DFT results

Within ωB97M-V//ωB97X-D3(BJ), gaseous La(NH2)(NMe2)2 (name: amidobis(dimethylamido)lanthanum) is found to have a N 2p contribution to the orbital from which the electron is removed in vertical ionisation of 73 %, a H 1s contribution to the orbital from which the electron is removed in vertical ionisation of 18 %, a La 5d contribution to the orbital from which the electron is removed in vertical ionisation of 4 % and a hole-orbital RMS radius (vertical ionisation) of 1.9 Å.